{"compound": "nickel bismuthide", "space_group": "#63", "system": "(100) face, 3.7 Å thick", "method": "PET-OMat-S (machine-learned potential)", "surface energy per unit area [J/m2]": 0.49}